Simulation summary

Within DFT (r2SCAN), CsRbBa2Hf2Ta2O12 in Pmma is found to have a ⟨γ⟩_Wulff of 0.26 J/m^2, a percentage of total facet area from the dominant form in the equilibrium morphology of 80 %, a flatness of the minimum-surface-energy crystal shape of 8.06, an elongation of the equilibrium morphology of 1.02 and a Wadell sphericity of the Wulff polyhedron of 0.49. tetragonal Mo₁₄KSb₄ in P4/mmm was studied in DFT (r2SCAN), where its ⟨γ⟩_Wulff equals 0.68 J/m^2, its percentage of total facet area from the dominant form in the equilibrium morphology equals 69 %, its flatness of the minimum-surface-energy crystal shape equals 4.55, its elongation of the equilibrium morphology equals 1, its Wadell sphericity of the Wulff polyhedron equals 0.64 and its energy of formation of a 5 nm nanocrystal equals 0.133 eV atom⁻¹. Within DFT (r2SCAN), monoclinic WAs₂ in C2/m is found to have a ⟨γ⟩_Wulff of 0.82 J/m^2, a percentage of total facet area from the dominant form in the equilibrium morphology of 41 %, a flatness of the minimum-surface-energy crystal shape of 1.6, an elongation of the equilibrium morphology of 1.07, a Wadell sphericity of the Wulff polyhedron of 0.84 and an energy of formation of a 5 nm nanocrystal of 0.059 eV atom⁻¹. B1 ThC was studied in DFT (r2SCAN), where its ⟨γ⟩_Wulff equals 0.88 J/m^2, its percentage of total facet area from the dominant form in the equilibrium morphology equals 100 %, its flatness of the minimum-surface-energy crystal shape equals 1, its elongation of the equilibrium morphology equals 1, its Wadell sphericity of the Wulff polyhedron equals 0.81 and its energy of formation of a 5 nm nanocrystal equals -0.255 eV atom⁻¹. Experiment gives Ta (Im-3m) a mean surface energy of 2.5 J/m² (solid-vapor, at the melting point). orthorhombic Ta in Cmmm was studied in DFT (r2SCAN), where its ⟨γ⟩_Wulff equals 2.70 J/m^2, its percentage of total facet area from the dominant form in the equilibrium morphology equals 14 %, its flatness of the minimum-surface-energy crystal shape equals 1.02, its elongation of the equilibrium morphology equals 1.02, its Wadell sphericity of the Wulff polyhedron equals 0.98 and its energy of formation of a 5 nm nanocrystal equals 0.406 eV atom⁻¹. Within r²SCAN+rVV10, In4Te3 in Pnnm is found to have a ⟨γ⟩_Wulff of 0.44 J/m^2, a percentage of total facet area from the dominant form in the equilibrium morphology of 23 %, a flatness of the minimum-surface-energy crystal shape of 1.04, an elongation of the equilibrium morphology of 1.31, a Wadell sphericity of the Wulff polyhedron of 0.94 and an energy of formation of a 5 nm nanocrystal of -0.265 eV atom⁻¹. trigonal NaHf₃Zr₆Al₆C₁₂Bi₂ in P3̄m1 was studied in DFT (r2SCAN), where its ⟨γ⟩_Wulff equals 0.65 J/m^2, its percentage of total facet area from the dominant form in the equilibrium morphology equals 76 %, its flatness of the minimum-surface-energy crystal shape equals 6.22, its elongation of the equilibrium morphology equals 1 and its energy of formation of a 5 nm nanocrystal equals -0.573 eV atom⁻¹. Within DFT (r2SCAN), tetragonal Sn₄CuNi₁₇Se₄ in P4mm is found to have a ⟨γ⟩_Wulff of 0.87 J/m^2, a percentage of total facet area from the dominant form in the equilibrium morphology of 58 %, a flatness of the minimum-surface-energy crystal shape of 2.92, an elongation of the equilibrium morphology of 1, a Wadell sphericity of the Wulff polyhedron of 0.76 and an energy of formation of a 5 nm nanocrystal of -0.068 eV atom⁻¹. Within r²SCAN+rVV10, Hf4In2C3Bi2 in P-3m1 is found to have a ⟨γ⟩_Wulff of 0.55 J/m^2, a percentage of total facet area from the dominant form in the equilibrium morphology of 70 %, a flatness of the minimum-surface-energy crystal shape of 4.66, an elongation of the equilibrium morphology of 1, a Wadell sphericity of the Wulff polyhedron of 0.61 and an energy of formation of a 5 nm nanocrystal of -0.562 eV atom⁻¹. Within DFT (r2SCAN), trigonal NaZr₇Al₆C₁₀Bi₂ in P3̄m1 is found to have a ⟨γ⟩_Wulff of 0.70 J/m^2, a percentage of total facet area from the dominant form in the equilibrium morphology of 74 %, a flatness of the minimum-surface-energy crystal shape of 5.23, an elongation of the equilibrium morphology of 1 and an energy of formation of a 5 nm nanocrystal of -0.514 eV atom⁻¹. Within DFT (r2SCAN), KBa3Sn2TaO10 in P4/mmm is found to have a ⟨γ⟩_Wulff of 0.62 J/m^2, a percentage of total facet area from the dominant form in the equilibrium morphology of 62 %, a flatness of the minimum-surface-energy crystal shape of 3.21 and an elongation of the equilibrium morphology of 1. Within DFT (r2SCAN), tetragonal Pd₂Th in I4/mmm is found to have a ⟨γ⟩_Wulff of 1.25 J/m^2, a percentage of total facet area from the dominant form in the equilibrium morphology of 43 %, a flatness of the minimum-surface-energy crystal shape of 1.23, an elongation of the equilibrium morphology of 1, a Wadell sphericity of the Wulff polyhedron of 0.91 and an energy of formation of a 5 nm nanocrystal of -0.699 eV atom⁻¹. orthorhombic Ag₄Ba₄Cs in Pmmn was studied in r²SCAN+rVV10, where its ⟨γ⟩_Wulff equals 0.23 J/m^2, its percentage of total facet area from the dominant form in the equilibrium morphology equals 63 %, its flatness of the minimum-surface-energy crystal shape equals 3.46, its elongation of the equilibrium morphology equals 1.02 and its energy of formation of a 5 nm nanocrystal equals -0.085 eV atom⁻¹. cubic InY₃As₄ in Pm3̄m was studied in DFT (r2SCAN), where its ⟨γ⟩_Wulff equals 0.62 J/m^2, its percentage of total facet area from the dominant form in the equilibrium morphology equals 100 %, its flatness of the minimum-surface-energy crystal shape equals 1, its elongation of the equilibrium morphology equals 1 and its energy of formation of a 5 nm nanocrystal equals -1.192 eV atom⁻¹. Within r²SCAN+rVV10, tetragonal In₂HfSiTe in P4/nmm is found to have a ⟨γ⟩_Wulff of 0.67 J/m^2, a percentage of total facet area from the dominant form in the equilibrium morphology of 50 %, a flatness of the minimum-surface-energy crystal shape of 2.55, an elongation of the equilibrium morphology of 1, a Wadell sphericity of the Wulff polyhedron of 0.81 and an energy of formation of a 5 nm nanocrystal of -0.311 eV atom⁻¹. Within DFT (r2SCAN), FeB-type TiB is found to have a ⟨γ⟩_Wulff of 3.06 J/m^2, a percentage of total facet area from the dominant form in the equilibrium morphology of 24 %, a flatness of the minimum-surface-energy crystal shape of 1.01, an elongation of the equilibrium morphology of 1.06, a Wadell sphericity of the Wulff polyhedron of 0.95 and an energy of formation of a 5 nm nanocrystal of -0.637 eV atom⁻¹. tetragonal In₈AuRb₃ in I4̄m2 was studied in r²SCAN+rVV10, where its ⟨γ⟩_Wulff equals 0.48 J/m^2, its flatness of the minimum-surface-energy crystal shape equals 1, its elongation of the equilibrium morphology equals 1.19, its Wadell sphericity of the Wulff polyhedron equals 0.93 and its energy of formation of a 5 nm nanocrystal equals -0.121 eV atom⁻¹. Within DFT (r2SCAN), Zr3Si in P42/n is found to have a ⟨γ⟩_Wulff of 1.91 J/m^2, a percentage of total facet area from the dominant form in the equilibrium morphology of 24 %, a flatness of the minimum-surface-energy crystal shape of 1.03, an elongation of the equilibrium morphology of 1, a Wadell sphericity of the Wulff polyhedron of 0.97 and an energy of formation of a 5 nm nanocrystal of -0.292 eV atom⁻¹. As measured, Al (Fm-3m) has a mean surface energy of 0.98 J/m². Within DFT (r2SCAN), Al in Cm is found to have a ⟨γ⟩_Wulff of 0.44 J/m^2, a percentage of total facet area from the dominant form in the equilibrium morphology of 64 %, a flatness of the minimum-surface-energy crystal shape of 3.62, an elongation of the equilibrium morphology of 1.03, a Wadell sphericity of the Wulff polyhedron of 0.67 and an energy of formation of a 5 nm nanocrystal of 0.151 eV atom⁻¹. Within r²SCAN+rVV10, Hf12Be4PbSi8Te4 in C2/m is found to have a ⟨γ⟩_Wulff of 0.55 J/m^2, a percentage of total facet area from the dominant form in the equilibrium morphology of 76 %, a flatness of the minimum-surface-energy crystal shape of 6.02, an elongation of the equilibrium morphology of 1.05, a Wadell sphericity of the Wulff polyhedron of 0.55 and an energy of formation of a 5 nm nanocrystal of -0.608 eV atom⁻¹. Within r²SCAN+rVV10, orthorhombic HfCs₂O₃ in Cmcm is found to have a ⟨γ⟩_Wulff of 0.55 J/m^2, a percentage of total facet area from the dominant form in the equilibrium morphology of 42 %, a flatness of the minimum-surface-energy crystal shape of 1.06, an elongation of the equilibrium morphology of 1.65, a Wadell sphericity of the Wulff polyhedron of 0.91 and an energy of formation of a 5 nm nanocrystal of -2.666 eV atom⁻¹. Within r²SCAN+rVV10, tetragonal Zr₆CsTe₂ in I4/mmm is found to have a ⟨γ⟩_Wulff of 0.63 J/m^2, a percentage of total facet area from the dominant form in the equilibrium morphology of 64 %, a flatness of the minimum-surface-energy crystal shape of 3.49, an elongation of the equilibrium morphology of 1, a Wadell sphericity of the Wulff polyhedron of 0.71 and an energy of formation of a 5 nm nanocrystal of -0.360 eV atom⁻¹. hexagonal Hg₉Rh₁₂Ru₃Pr₄B₈ in P6̄2m was studied in DFT (r2SCAN), where its ⟨γ⟩_Wulff equals 0.76 J/m^2, its percentage of total facet area from the dominant form in the equilibrium morphology equals 59 %, its flatness of the minimum-surface-energy crystal shape equals 2.92, its elongation of the equilibrium morphology equals 1, its Wadell sphericity of the Wulff polyhedron equals 0.75 and its energy of formation of a 5 nm nanocrystal equals -0.351 eV atom⁻¹. Within r²SCAN+rVV10, AgBi6Zr6S19Cl5 in P21/m is found to have a ⟨γ⟩_Wulff of 0.29 J/m^2, a percentage of total facet area from the dominant form in the equilibrium morphology of 31 %, a flatness of the minimum-surface-energy crystal shape of 1.2, an elongation of the equilibrium morphology of 2.48, a Wadell sphericity of the Wulff polyhedron of 0.80 and an energy of formation of a 5 nm nanocrystal of -1.131 eV atom⁻¹. Within r²SCAN+rVV10, tetragonal Th₉O₁₀Te₈ in I4/mmm is found to have a ⟨γ⟩_Wulff of 0.54 J/m^2, a percentage of total facet area from the dominant form in the equilibrium morphology of 69 %, a flatness of the minimum-surface-energy crystal shape of 4.3, an elongation of the equilibrium morphology of 1, a Wadell sphericity of the Wulff polyhedron of 0.65 and an energy of formation of a 5 nm nanocrystal of -2.943 eV atom⁻¹. PbO2 in Pnma was studied in DFT (r2SCAN), where its ⟨γ⟩_Wulff equals 0.74 J/m^2, its percentage of total facet area from the dominant form in the equilibrium morphology equals 36 %, its flatness of the minimum-surface-energy crystal shape equals 1.22, its elongation of the equilibrium morphology equals 1.25, its Wadell sphericity of the Wulff polyhedron equals 0.92 and its energy of formation of a 5 nm nanocrystal equals -0.811 eV atom⁻¹. tetragonal CuLiCs₂TeSe in P4/nmm was studied in r²SCAN+rVV10, where its ⟨γ⟩_Wulff equals 0.26 J/m^2, its percentage of total facet area from the dominant form in the equilibrium morphology equals 40 %, its flatness of the minimum-surface-energy crystal shape equals 1.69, its elongation of the equilibrium morphology equals 1, its Wadell sphericity of the Wulff polyhedron equals 0.88 and its energy of formation of a 5 nm nanocrystal equals -0.940 eV atom⁻¹. rhombohedral AlLaO₃ in R3̄c was studied in DFT (r2SCAN), where its ⟨γ⟩_Wulff equals 1.55 J/m^2, its percentage of total facet area from the dominant form in the equilibrium morphology equals 26 %, its flatness of the minimum-surface-energy crystal shape equals 1, its elongation of the equilibrium morphology equals 1, its Wadell sphericity of the Wulff polyhedron equals 0.97 and its energy of formation of a 5 nm nanocrystal equals -3.486 eV atom⁻¹. cubic Rh₂ZrMg in Fm3̄m was studied in DFT (r2SCAN), where its ⟨γ⟩_Wulff equals 1.96 J/m^2, its flatness of the minimum-surface-energy crystal shape equals 1, its elongation of the equilibrium morphology equals 1, its Wadell sphericity of the Wulff polyhedron equals 0.95 and its energy of formation of a 5 nm nanocrystal equals -0.600 eV atom⁻¹. Within DFT (r2SCAN), Sr7Ir4O15 in R32 is found to have a ⟨γ⟩_Wulff of 0.81 J/m^2, a percentage of total facet area from the dominant form in the equilibrium morphology of 59 %, a flatness of the minimum-surface-energy crystal shape of 1, an elongation of the equilibrium morphology of 2.1, a Wadell sphericity of the Wulff polyhedron of 0.87 and an energy of formation of a 5 nm nanocrystal of -1.970 eV atom⁻¹. Within DFT (r2SCAN), Zr6Pb3C4 in P-6m2 is found to have a ⟨γ⟩_Wulff of 0.65 J/m^2, a percentage of total facet area from the dominant form in the equilibrium morphology of 72 %, a flatness of the minimum-surface-energy crystal shape of 4.66, an elongation of the equilibrium morphology of 1, a Wadell sphericity of the Wulff polyhedron of 0.61 and an energy of formation of a 5 nm nanocrystal of -0.651 eV atom⁻¹. triclinic V₃UCsO₁₁ in P1̄ was studied in DFT (r2SCAN), where its ⟨γ⟩_Wulff equals 0.27 J/m^2, its percentage of total facet area from the dominant form in the equilibrium morphology equals 67 %, its flatness of the minimum-surface-energy crystal shape equals 3.48, its elongation of the equilibrium morphology equals 1.14, its Wadell sphericity of the Wulff polyhedron equals 0.67 and its energy of formation of a 5 nm nanocrystal equals -2.685 eV atom⁻¹.